First-principles data

1. Cr1 Pt1 Sb2, thin film exposing the (101̄0) face, approx. thickness 7 Å, Bi instead of the outermost Sb: AM05 density of states N(E) averaged over approximately EF ± 0.2 eV 0.531 states/eV per atom, spin polarization near the Fermi level 24.00 %, maximum local spin moment 3.105 μ_B
2. Ta in Im3̄m, (001)-oriented surface, thickness t = 8.3 Å: DFT (PBEsol) density of states N(E) averaged over approximately EF ± 0.2 eV 0.830 states/eV per atom
3. Au, thin film exposing the (111) face, approximately 12 Å thick: DFT (PBEsol) density of states N(E) averaged over approximately EF ± 0.2 eV 0.302 states/eV per atom
4. Hf1 N3 Nb1 Zr1 in I4mm, (110)-oriented surface, thickness t = 4.5 Å: PW91 density of states N(E) averaged over approximately EF ± 0.2 eV 0.484 states/eV per atom